DFT results

Q: What does r²SCAN with spin-orbit coupling, by independent particles and with the shift to G0W0's gap, at long wavelengths give for Mg3Nb6O11 [P-3m1, #164] (gap: G0W0, wavelength: 589, thickness: 500)?
A: The long-wavelength refractive index (IPA + SOC) is 2.81 and the static birefringence Δn (IPA, with SOC) is 0.189.

Q: What does r²SCAN with spin-orbit coupling, by independent particles and with the shift to HSE06's gap, at long wavelengths give for chalcopyrite MgSiP2 [I-42d] (gap: HSE06, wavelength: 589, thickness: 500)?
A: The long-wavelength refractive index (IPA + SOC) is 2.77 and the static birefringence Δn (IPA, with SOC) is 0.020.

Q: What does r²SCAN with spin-orbit coupling, by independent particles and with the shift to HSE06's gap, at long wavelengths give for double perovskite Ba2YBiO6 [Fm-3m] (gap: HSE06, wavelength: 589, thickness: 500)?
A: The long-wavelength refractive index (IPA + SOC) is 2.01 and the static birefringence Δn (IPA, with SOC) is 0.000.